With PBE, we obtain for Ir5Sn7 (space group I4mm) (-1.5% biaxial strain in the (001) plane) an a of 8.535 Å, a lattice parameter c of 6.634 Å, a crystal density of 12.31 g/cm3, an avg. NN distance r_NN of 2.653 Å, a shortest Sn–neighbor distance in the first coordination shell of 2.604 Å and a distance from tin to the furthest atom in its first coordination sphere of 3.317 Å.